{"formula": "gaseous WCl5(NHMe2)", "case": "name: pentachloro(dimethylamine)tungsten", "xc": "ωB97X-D3(BJ)", "largest Cl-W-N angle [degrees]": 174}